ordered Sn0.5Si0.5O2 (space group Ima2) | PBE | ΔHf -1.99 eV atom⁻¹
ordered Ga0.5In1.5O3 (space group R3) | WC (remark: doubtful: it includes the strain energy of another functional's geometry) | ΔHf -1.66 eV atom⁻¹
FeNi2 (space group I4/mmm) | PBE | ΔHf -0.06 eV atom⁻¹
SrSnHf2O6 (space group P4/mmm) | vdW-DF-C09 | ΔHf -3.21 eV atom⁻¹
BaCa7Zn4S12 (space group Pm) | revTPSS (remark: doubtful: it includes the strain energy of another functional's geometry) | ΔHf -1.68 eV atom⁻¹
MnB2VO6 (space group R-3) | LAK (remark: doubtful: it includes the strain energy of another functional's geometry) | ΔHf -2.58 eV atom⁻¹
KAu5 (space group P6/mmm) | PET-OMat-S (machine-learned potential) | ΔHf -0.25 eV atom⁻¹
AuAg2Sn (space group P-6m2) | MACE-MPA-0 (machine-learned potential) | ΔHf 0.04 eV atom⁻¹
PtNi7 (space group C2/m) | PET-OMat-S (machine-learned potential) | ΔHf -0.03 eV atom⁻¹
Bi4Te2Se (space group R-3m) | PBE+D3 (remark: doubtful: it includes the strain energy of another functional's geometry) | ΔHf -0.21 eV atom⁻¹
ordered GaP0.125As0.75Sb0.125 (space group Pmm2) | PBEsol | ΔHf -0.28 eV atom⁻¹
NaScZn4N4 (space group P2/m) | LDA | ΔHf -0.76 eV atom⁻¹
La2Se2HI (space group Pmm2) | PBE+D3(BJ) | ΔHf -1.66 eV atom⁻¹
InGaSb2 (space group P4/mmm) | PBE | ΔHf 0.10 eV atom⁻¹
ordered Hf0.75Zr0.25S2 (space group P-4m2) | SevenNet-l3i5 (machine-learned potential) | ΔHf -1.33 eV atom⁻¹
La2Au2MgSn (space group P3m1) | PBE | ΔHf -0.70 eV atom⁻¹
TiSi3O8 (space group R3m) | PBEsol | ΔHf -2.86 eV atom⁻¹
Ti4Al2CN (space group P-3m1) | r2SCAN | ΔHf -1.06 eV atom⁻¹
HfZrO4 (space group Pmn21) | PBEsol | ΔHf -3.56 eV atom⁻¹
Hf3W3Al2C4 (space group P3m1) | SCAN | ΔHf -0.49 eV atom⁻¹
CsCu2Cl3 (space group Cmcm) | PBEsol | ΔHf -1.00 eV atom⁻¹
CaIn2AsP (space group P6_3mc) | PBE+D4 | ΔHf -0.57 eV atom⁻¹
ordered Cd0.5Mg0.5S0.5Se0.5 (space group Pmm2) | LDA (remark: doubtful: it includes the strain energy of another functional's geometry) | ΔHf -0.98 eV atom⁻¹
Pb6S5Se (space group P-3m1) | PBE (remark: doubtful: it includes the strain energy of another functional's geometry) | ΔHf -0.54 eV atom⁻¹
BaAl2SnO6 (space group R32) | MACE-MPA-0 (machine-learned potential) | ΔHf -2.43 eV atom⁻¹
ordered W0.75Mo0.25 (space group Cmmm) | PW91 | ΔHf 0.00 eV atom⁻¹
Al2NP (space group P-6m2) | LDA | ΔHf 0.02 eV atom⁻¹
NbTi3Si3Ge (space group Pm) | LAK (remark: doubtful: it includes the strain energy of another functional's geometry) | ΔHf -0.35 eV atom⁻¹
ScLaBiFeO6 (space group R3) | PBEsol | ΔHf -2.43 eV atom⁻¹
ordered Mg0.5Zn0.5O (space group R-3m) | AM05 | ΔHf -2.06 eV atom⁻¹
Cd2ZnSSe2 (space group I-4m2) | r2SCAN | ΔHf -0.80 eV atom⁻¹
Mg3Y2In3 (space group P-6m2) | PET-OMat-S (machine-learned potential) | ΔHf -0.04 eV atom⁻¹